compound, space group, case, theory, result
Co3Ge2S2, "R-3m, #166", -1.2% uniaxial strain along [0001], PBEsol, calculated bandgap 0.0 eV
TiSSe, -, sheet, PBEsol, mean nearest-neighbour distance 2.444 Å; thickness excluding van der Waals radii 3.192 Å; unit-cell edge length a 3.392 Å; lattice parameter b 5.910 Å; mean bond length between the Ti site and its 6 nearest neighbours 2.467 Å